Compound; Case; Theory; Remark; Result
a-SiO₂ with 2.1 OSiMe3/nm² and 2.1 OH/nm²; etch step (*O)3Si(OSi(CH3)3) + HCl(g) → (*O)3SiCl + Si(CH3)3(OH)(g) (HCl replacing OSi(CH3)3), at the Si atom initially coordinated to four O atoms at 1.59, 1.61, 1.65 and 1.65 Å, breaking the 1.59 Å bond, 1.45 nm² supercell; HSE06-D3(BJ)//r2SCAN+rVV10; "r2SCAN+rVV10 missed its lab check on barriers; a higher saddle may lie on the way; one patch of a glass that a learned potential made; one site of one small amorphous model; the saddle covers only a later part of the step; the saddle covers only part of the step"; backward barrier from the surface-bound products 0.88 eV
bare (110)-oriented InAs substrate; "etch step *In + *AsH2 + HF(g) → *In-F + AsH3(g) (HF turning AsH2 into AsH3; once the site has reacted with 2 HF), in-plane cell area of 1.57 nm²"; rev-vdW-DF2//r2SCAN+rVV10; "not checked against measurements; a higher saddle may lie on the way; the saddle covers only a later part of the step; the saddle covers only part of the step"; backward barrier from the surface-bound products 0.03 eV
near-interface Ge DB (three O back bonds) in nitrided GeO₂ on Ge(001); 5.1 Å into the amorphous GeO2 from interface 1, total charge 0, reaction: Ge• + HF → Ge-F + H; DFT-HSE06; "one path at one site in one model; the released atom ends up bonded, not free; an end point may not be fully relaxed; more than one step, with one saddle converged; the path dips below its end; not checked against measurements"; reverse barrier 1.73 eV
clean InP(001)-(2×4) with surface heterodimers; "reaction Si2H6(g) → SiH3* + SiH3* (dissociative adsorption; SiH3 goes to the P atom and SiH3 to the In atom) at the two atoms of one dimer (bare In and bare P), surface supercell of 2.77 nm²"; r2SCAN+rVV10; "this method missed its lab check on barriers; the path's product lies well above the lowest"; reverse barrier 0.66 eV